With r2SCAN shifted to the HSE06 gap, we obtain for monoclinic CuZn<sub>2</sub>WO<sub>6</sub> (P2<sub>1</sub>/c) a threshold energy for direct absorption of 1 per micrometer of 3.38 eV, a calculated absorption onset energy minus bandgap of 0.01 eV, a threshold energy for direct absorption of 10 per micrometer of 3.40 eV, a direct contribution to the absorption coefficient at 589 nm of 0.00 per μm and a η<sub>max</sub> of an ideal 0.5 μm thick solar cell (direct transitions only) of 1.8 %.
With r2SCAN+rVV10 shifted to the HSE06 gap, we obtain for monoclinic Tl<sub>2</sub>CO<sub>3</sub> (C2/m) a threshold energy for direct absorption of 1 per micrometer of 4.01 eV, a calculated absorption onset energy minus bandgap of 0.42 eV, a threshold energy for direct absorption of 10 per micrometer of 4.20 eV, a direct contribution to the absorption coefficient at 589 nm of 0.00 per μm and a η<sub>max</sub> of an ideal 0.5 μm thick solar cell (direct transitions only) of 0.0 %.
With r2SCAN shifted to the HSE06 gap, we obtain for rhombohedral KIn(SeO<sub>4</sub>)<sub>2</sub> (R-3) a threshold energy for direct absorption of 1 per micrometer of 5.66 eV, a calculated absorption onset energy minus bandgap of 0.74 eV, a threshold energy for direct absorption of 10 per micrometer of 6.17 eV, a direct contribution to the absorption coefficient at 589 nm of 0.00 per μm and a η<sub>max</sub> of an ideal 0.5 μm thick solar cell (direct transitions only) of 0.0 %.
Calculations on AgCuF3 (C2/c) with r2SCAN shifted to the HSE06 gap yield a threshold energy for direct absorption of 1 per micrometer of 3.86 eV, a calculated absorption onset energy minus bandgap of 0.00 eV, a threshold energy for direct absorption of 10 per micrometer of 3.87 eV, a direct contribution to the absorption coefficient at 589 nm of 0.00 per μm and a η<sub>max</sub> of an ideal 0.5 μm thick solar cell (direct transitions only) of 0.1 %.
With r2SCAN shifted to the HSE06 gap, we obtain for rhombohedral Ca<sub>2</sub>YBiO<sub>6</sub> (R3) a threshold energy for direct absorption of 1 per micrometer of 3.98 eV, a calculated absorption onset energy minus bandgap of 0.17 eV, a threshold energy for direct absorption of 10 per micrometer of 4.15 eV, a direct contribution to the absorption coefficient at 589 nm of 0.00 per μm and a η<sub>max</sub> of an ideal 0.5 μm thick solar cell (direct transitions only) of 0.0 %.
Calculations on Li2ScInO4 (P2/m) with r2SCAN shifted to the HSE06 gap yield a threshold energy for direct absorption of 1 per micrometer of 5.23 eV, a calculated absorption onset energy minus bandgap of 0.20 eV, a threshold energy for direct absorption of 10 per micrometer of 5.81 eV, a direct contribution to the absorption coefficient at 589 nm of 0.00 per μm and a η<sub>max</sub> of an ideal 0.5 μm thick solar cell (direct transitions only) of 0.0 %.
Calculations on ZnGa2O4 (Imma) with r2SCAN shifted to the HSE06 gap yield a threshold energy for direct absorption of 1 per micrometer of 4.42 eV, a calculated absorption onset energy minus bandgap of 1.05 eV, a threshold energy for direct absorption of 10 per micrometer of 5.08 eV, a direct contribution to the absorption coefficient at 589 nm of 0.00 per μm and a η<sub>max</sub> of an ideal 0.5 μm thick solar cell (direct transitions only) of 0.1 %.
With r2SCAN shifted to the HSE06 gap, we obtain for tetragonal LaAg<sub>5</sub>Cl<sub>8</sub> (I-4) a threshold energy for direct absorption of 1 per micrometer of 4.05 eV, a calculated absorption onset energy minus bandgap of 0.63 eV, a threshold energy for direct absorption of 10 per micrometer of 4.62 eV, a direct contribution to the absorption coefficient at 589 nm of 0.00 per μm and a η<sub>max</sub> of an ideal 0.5 μm thick solar cell (direct transitions only) of 0.1 %.
With r2SCAN+rVV10 shifted to the HSE06 gap, we obtain for orthorhombic C<sub>6</sub>H<sub>8</sub>BrN (Pnma) a threshold energy for direct absorption of 1 per micrometer of 3.85 eV, a calculated absorption onset energy minus bandgap of 0.00 eV, a threshold energy for direct absorption of 10 per micrometer of 3.93 eV, a direct contribution to the absorption coefficient at 589 nm of 0.00 per μm and a η<sub>max</sub> of an ideal 0.5 μm thick solar cell (direct transitions only) of 0.1 %.
Calculations on 6H-Ba<sub>3</sub>ZnSb<sub>2</sub>O<sub>9</sub> with r2SCAN shifted to the HSE06 gap yield a threshold energy for direct absorption of 1 per micrometer of 4.50 eV, a calculated absorption onset energy minus bandgap of 0.37 eV, a threshold energy for direct absorption of 10 per micrometer of 5.25 eV, a direct contribution to the absorption coefficient at 589 nm of 0.00 per μm and a η<sub>max</sub> of an ideal 0.5 μm thick solar cell (direct transitions only) of 0.0 %.
With r2SCAN shifted to the HSE06 gap, we obtain for Na3ErTm2S6 (C2/m) (remark: 4f levels left out) a threshold energy for direct absorption of 1 per micrometer of 4.17 eV, a calculated absorption onset energy minus bandgap of 0.90 eV, a threshold energy for direct absorption of 10 per micrometer of 4.23 eV, a direct contribution to the absorption coefficient at 589 nm of 0.00 per μm and a η<sub>max</sub> of an ideal 0.5 μm thick solar cell (direct transitions only) of 0.0 %.
Calculations on monoclinic YScO<sub>2</sub>Se (P2<sub>1</sub>/m) with r2SCAN shifted to the HSE06 gap yield a threshold energy for direct absorption of 1 per micrometer of 3.83 eV, a calculated absorption onset energy minus bandgap of 0.58 eV, a threshold energy for direct absorption of 10 per micrometer of 4.34 eV, a direct contribution to the absorption coefficient at 589 nm of 0.00 per μm and a η<sub>max</sub> of an ideal 0.5 μm thick solar cell (direct transitions only) of 0.2 %.
Calculations on triclinic C<sub>9</sub>H<sub>14</sub>CdKN<sub>3</sub>O<sub>10</sub> (P-1) with r2SCAN+rVV10 shifted to the HSE06 gap yield a threshold energy for direct absorption of 1 per micrometer of 6.41 eV, a calculated absorption onset energy minus bandgap of 0.12 eV, a threshold energy for direct absorption of 10 per micrometer of 6.59 eV, a direct contribution to the absorption coefficient at 589 nm of 0.00 per μm and a η<sub>max</sub> of an ideal 0.5 μm thick solar cell (direct transitions only) of 0.0 %.
Calculations on monoclinic K<sub>5</sub>NpO<sub>6</sub> (C2/m) with r2SCAN shifted to the HSE06 gap+SOC yield a threshold energy for direct absorption of 1 per micrometer of 3.44 eV, a calculated absorption onset energy minus bandgap of 0.43 eV, a threshold energy for direct absorption of 10 per micrometer of 4.63 eV, a direct contribution to the absorption coefficient at 589 nm of 0.00 per μm and a η<sub>max</sub> of an ideal 0.5 μm thick solar cell (direct transitions only) of 2.1 %.
With r2SCAN+rVV10 shifted to the HSE06 gap, we obtain for monoclinic C<sub>8</sub>H<sub>5</sub>CoKO<sub>5</sub> (C2/c) a threshold energy for direct absorption of 1 per micrometer of 3.37 eV, a calculated absorption onset energy minus bandgap of 0.03 eV, a threshold energy for direct absorption of 10 per micrometer of 4.09 eV, a direct contribution to the absorption coefficient at 589 nm of 0.00 per μm and a η<sub>max</sub> of an ideal 0.5 μm thick solar cell (direct transitions only) of 1.5 %.
With r2SCAN+rVV10 shifted to the HSE06 gap, we obtain for P₂NHF₄ (P2₁/c) a threshold energy for direct absorption of 1 per micrometer of 6.20 eV, a calculated absorption onset energy minus bandgap of 0.15 eV, a threshold energy for direct absorption of 10 per micrometer of 6.46 eV, a direct contribution to the absorption coefficient at 589 nm of 0.00 per μm and a η<sub>max</sub> of an ideal 0.5 μm thick solar cell (direct transitions only) of 0.0 %.
With r2SCAN shifted to the HSE06 gap+SOC, we obtain for hexagonal Ba<sub>7</sub>H<sub>12</sub>At<sub>2</sub> (P-6) a threshold energy for direct absorption of 1 per micrometer of 3.90 eV, a calculated absorption onset energy minus bandgap of 0.27 eV, a threshold energy for direct absorption of 10 per micrometer of 4.24 eV, a direct contribution to the absorption coefficient at 589 nm of 0.00 per μm and a η<sub>max</sub> of an ideal 0.5 μm thick solar cell (direct transitions only) of 0.1 %.
With r2SCAN+rVV10 shifted to the HSE06 gap, we obtain for orthorhombic K<sub>2</sub>HgBr<sub>4</sub> (Pbam) a threshold energy for direct absorption of 1 per micrometer of 3.52 eV, a calculated absorption onset energy minus bandgap of 0.61 eV, a threshold energy for direct absorption of 10 per micrometer of 3.78 eV, a direct contribution to the absorption coefficient at 589 nm of 0.00 per μm and a η<sub>max</sub> of an ideal 0.5 μm thick solar cell (direct transitions only) of 1.3 %.
With r2SCAN+U shifted to the HSE06 gap, we obtain for CrNb2O6 (C2/c) a threshold energy for direct absorption of 1 per micrometer of 2.81 eV, a calculated absorption onset energy minus bandgap of 0.05 eV, a threshold energy for direct absorption of 10 per micrometer of 3.07 eV, a direct contribution to the absorption coefficient at 589 nm of 0.00 per μm and a η<sub>max</sub> of an ideal 0.5 μm thick solar cell (direct transitions only) of 6.9 %.
Calculations on Cs2CdBr3Cl (Immm) with r2SCAN+rVV10 shifted to the HSE06 gap yield a threshold energy for direct absorption of 1 per micrometer of 4.17 eV, a calculated absorption onset energy minus bandgap of 0.40 eV, a threshold energy for direct absorption of 10 per micrometer of 4.80 eV, a direct contribution to the absorption coefficient at 589 nm of 0.00 per μm and a η<sub>max</sub> of an ideal 0.5 μm thick solar cell (direct transitions only) of 0.0 %.
With r2SCAN shifted to the HSE06 gap, we obtain for trigonal Pd<sub>2</sub>PuO<sub>6</sub> (P-31m) a threshold energy for direct absorption of 1 per micrometer of 2.84 eV, a calculated absorption onset energy minus bandgap of 0.07 eV, a threshold energy for direct absorption of 10 per micrometer of 2.84 eV, a direct contribution to the absorption coefficient at 589 nm of 0.00 per μm and a η<sub>max</sub> of an ideal 0.5 μm thick solar cell (direct transitions only) of 6.2 %.
Calculations on monoclinic RbPu(CO<sub>3</sub>)<sub>2</sub> (C2/c) with r2SCAN shifted to the HSE06 gap yield a threshold energy for direct absorption of 1 per micrometer of 3.64 eV, a calculated absorption onset energy minus bandgap of 0.01 eV, a threshold energy for direct absorption of 10 per micrometer of 5.51 eV, a direct contribution to the absorption coefficient at 589 nm of 0.00 per μm and a η<sub>max</sub> of an ideal 0.5 μm thick solar cell (direct transitions only) of 0.5 %.
With r2SCAN+rVV10 shifted to the HSE06 gap, we obtain for orthorhombic RbCdBr<sub>3</sub> (Pnma) a threshold energy for direct absorption of 1 per micrometer of 4.25 eV, a calculated absorption onset energy minus bandgap of 0.16 eV, a threshold energy for direct absorption of 10 per micrometer of 5.05 eV, a direct contribution to the absorption coefficient at 589 nm of 0.00 per μm and a η<sub>max</sub> of an ideal 0.5 μm thick solar cell (direct transitions only) of 0.0 %.
Calculations on monoclinic NaLi<sub>2</sub>Co(CO<sub>3</sub>)(PO<sub>4</sub>) (P2<sub>1</sub>) with r2SCAN+U shifted to the HSE06 gap yield a threshold energy for direct absorption of 1 per micrometer of 5.74 eV, a calculated absorption onset energy minus bandgap of 0.88 eV, a threshold energy for direct absorption of 10 per micrometer of 6.51 eV, a direct contribution to the absorption coefficient at 589 nm of 0.00 per μm and a η<sub>max</sub> of an ideal 0.5 μm thick solar cell (direct transitions only) of 0.0 %.